Task: estimate the PET-OMat-S (machine-learned potential) result for Sr2SbCl in P3m1.
Answer: elastic stiffness coefficient c44 3.63 GPa, Hill-averaged Poisson ratio 0.356, polycrystalline longitudinal sound velocity 3.088 km s⁻¹, polycrystalline transverse sound velocity 1.459 km s⁻¹ and Debye temperature (elastic) 142.2 K

Task: estimate the DFT-r2SCAN result for orthorhombic divanadium pentoxide in Pmmn (-1.5% biaxial strain in the (100) plane).
Answer: electron effective mass 2.82 m0

Task: estimate the DFT-r2SCAN result for TaW2 in Fmmm.
Answer: density of electronic states g(E) within roughly 0.2 eV on either side of the Fermi level 0.427 states/eV per atom and avg. Fermi velocity vF 7.793 10⁵ m/s

Q: What does PET-OMat-S (machine-learned potential) give for AlCu2Pt in R-3m?
A: The elastic stiffness coefficient c44 is 36.54 GPa.

Task: estimate the DFT-PBE result for magnesium metavanadate in C2/m (remark: doubtful).
Answer: electron effective mass 2.81 m0

Q: What does PET-OMat-S (machine-learned potential) give for ordered AlP0.5As0.5 in Pm?
A: The Voigt–Reuss–Hill shear modulus is 42.71 GPa, the aggregate Young's modulus Y (VRH) is 107.4 GPa, the Hill-averaged Poisson ratio is 0.258, the empirical Vickers hardness estimate is 6.450 GPa, the polycrystalline longitudinal sound velocity is 6.610 km s⁻¹ and the polycrystalline transverse sound velocity is 3.777 km s⁻¹.

Q: What does DFT-PBEsol give for Co3Al5 in Im-3m?
A: The enthalpy of formation is -0.36 eV atom⁻¹.

Q: What does vdW-DF give for Ge3Si in P-4m2 (remark: without LO-TO splitting)?
A: The maximum zone-center phonon frequency (no LO-TO splitting) is 359 cm⁻¹.

Task: estimate the rev-vdW-DF2 result for tin monocarbide in P6_3/mmc.
Answer: atomic volume 20.9 Å³/atom

Q: What does DFT-PBE give for SnGe in F-43m?
A: The Voigt–Reuss–Hill shear modulus is 28.90 GPa, the aggregate Young's modulus Y (VRH) is 71.51 GPa, the elastic stiffness coefficient c11 is 73.14 GPa, the elastic stiffness coefficient c12 is 31.52 GPa and the elastic stiffness coefficient c44 is 36.00 GPa.

Q: What does DFT-r2SCAN give for a two-dimensional crystal of Sn3PbO4?
A: The theoretical Eg^dir is 3.274 eV.

Task: estimate the DFT-PBE result for SnSi2O6 in C2.
Answer: electron effective mass 0.60 m0